When a film, in (101) orientation, of AuBaMg (~12 Å thick, indexed on the ordered crystal's axes, outermost Au replaced by Si) is calculated with DFT (PBEsol), the mean nearest-neighbor separation is 2.903 Å, the thickness t measured between outermost atomic centres is 10.63 Å and the nearest-neighbour separation between a substitutional atom and the host film is 2.582 Å.
We ran SCAN+rVV10 on tetragonal GaIn2P2Sb(100) in I-4m2 (slab thickness = 4.2 Å) and found that its conduction band minimum below the vacuum level is 4.00 eV.
We ran DFT (r2SCAN) on a neutral Cr-on-Rh antisite (next to 4 Cr and 8 Rh) in Cr2Rh3 in I4/mmm (25-atom cell) and found that its average outward displacement of the defect's nearest neighbors is -0.021 Å and its maximum host-atom displacement Δr_max is 0.060 Å.
When the (101) surface of W5RuIr4 in P4/mmm (10.9 Å film) is calculated with optB88-vdW, the theoretical VBM–CBM gap is 0.00 eV.
When the (100) surface of MgCd2Hg2S5 in I-4m2 (4.1 Å film) is calculated with hybrid DFT (HSE06), the mean nearest-neighbor separation is 2.437 Å, the separation of the film's two opposite outermost atomic planes is 4.376 Å and the shortest interatomic distance is 2.376 Å.
When the Sb_S defect (site 1 of 4) in hexagonal MoNb2S8V in P-6m2 (3.12% Sb-doped) is calculated with HSE12s, the total spin magnetic moment of the cell is 8.35 μB and the largest local spin magnetic moment μ_spin is 1.218 μB.
When the Br_S defect (site 8 of 8) in triclinic HfS8TiZr2 in P1 (1 out of 16) is calculated with HSE06+D3(BJ) (remark: doubtful), the theoretical largest Eg near the Fermi energy is 0.948 eV.
When the Ga_Au defect (site 1 of 2) in orthorhombic Au3Y in Pmmn (1 out of 24) is calculated with hybrid DFT (HSE06), the density of states within about 0.4 eV of the Fermi energy is 0.310 states/eV per atom.
When hexagonal Al3C3Gd in P6_3/mmc is calculated with DFT (PBEsol), the cell parameter a is 3.425 Å and the unit cell dimension c is 17.28 Å.
When tetragonal Rh3Ti2(001) in I4/mmm (slab thickness = 14.9 Å) is calculated with rev-vdW-DF2, the density of states within about 0.2 eV of the Fermi energy is 0.653 states/eV per atom.
We ran HISS on the Au_Ti defect in gamma-CuTi-type AgTi (1 out of 16) and found that its density of states within about 0.4 eV of the Fermi energy is 0.361 states/eV per atom.
When the Va_Cl⁰ defect in rhombohedral ClFr2H in R-3m (28-atom supercell, elemental reference states) is calculated with DFT (PBEsol), the defect formation energy is 4.20 eV.
We ran DFT (PBEsol) on monoclinic O5Pb3Ti in P2_1 and found that its isotropic shear modulus μ (Hill approximation) is 21.19 GPa, its Hill Young's modulus EH is 47.95 GPa and its Voigt-Reuss-Hill Poisson ratio ν_VRH is 0.131.
When tetragonal Hf7NbRh2Zn2 in P4mm (middle pair) is calculated with DFT (PBEsol) (remark: doubtful), the energy change ΔE on forming the pair from isolated defects is 0.008 eV.
We ran DFT (PBEsol) on monoclinic BiInS2(010) in P2_1/m (slab thickness = 11.1 Å) and found that its E_vac − E_VBM is 5.08 eV.
We ran PET-OMat-S+D3(BJ) (machine-learned potential) on monoclinic HfS6SnV in Cm and found that its volume per atom is 20.3 Å^3/atom.
We ran DFT (r2SCAN) on monoclinic Ba6BiK3O3Sb2 in C2/m and found that its theoretical VBM–CBM gap is 0.61 eV.
We ran vdW-DF-cx on tetragonal FeTa5(110) in P4/mmm (slab thickness = 4.5 Å) and found that its largest local spin magnetic moment μ_spin is 0.002 μB.
When rhombohedral Ir2PdY4(0001) in R-3m (slab thickness = 15.6 Å) is calculated with r2SCAN+SOC (remark: doubtful: it includes the strain energy of another functional's geometry), the surface energy γ is 1.00 J/m².
When the Sb_Nb defect in CuAu-type IrNb (1 out of 16) is calculated with DFT (r2SCAN), the substitution energy E_sub is 1.04 eV.
When Ta4Al5 in I4/mmm is calculated with mBEEF, the density of states within about 0.4 eV of the Fermi energy is 0.405 states/eV per atom.
When a film, in (11-20) orientation, of AlSr (approximately 9 Å thick, with In on the outermost Al sites) is calculated with BEEF-vdW, the density of states within about 0.2 eV of the Fermi energy is 1.093 states/eV per atom.
When monoclinic Al2Ga2NP3(010) in Cm (slab thickness = 7.3 Å) is calculated with TASK, the conduction band minimum below the vacuum level is 3.41 eV.
When a neutral O interstitial in Ir2CoNiAl4 in P4/mmm (32-atom cell) is calculated with DFT (r2SCAN), the maximum host-atom displacement Δr_max is 0.468 Å.